Simulation summary

r2SCAN meta-GGA run on trigonal Co5RuNi6Cu3 (No. 157) (remark: doubtful: it includes the strain energy of another functional's geometry) finished: formation energy referenced to the P-3m1 phases of Co2Ni2Cu and Ru2Ni2Cu = 27.70 meV atom⁻¹
r2SCAN meta-GGA run on monoclinic Co2Ru4Ni6Cu3 (No. 12) (remark: doubtful: it includes the strain energy of another functional's geometry) finished: formation energy referenced to the P-3m1 phases of Co2Ni2Cu and Ru2Ni2Cu = 26.14 meV atom⁻¹